First-principles data

1. YScO3(100) grown on SiC(110) (F-43m): r2SCAN+rVV10 with HSE06 band edges valence band step from the substrate to the film -2.86 eV, conduction band step from the substrate to the film 1.22 eV